Simulation summary

| Compound | System | Functional | Isotropic ¹³C hyperfine coupling a [MHz] | Axial ¹³C hyperfine coupling b (A∥ = a + 2b) [MHz] | Net spin on the atom (in its Voronoi cell) [electrons] | Net s spin on the atom (in its PAW sphere) [electrons] | Net p spin on the atom (in its PAW sphere) [electrons] |
|---|---|---|---|---|---|---|---|
| cubic diamond (C) | defect pair of B at a substitutional site and a C vacancy, charge -1, spin 1, about C3v symmetry, nucleus: C with 3 C at 1.50 to 1.51 Å, with the most spin, mean of 3 alike | HSE06 | 132 | 28.9 | 0.544 | 0.046 | 0.319 |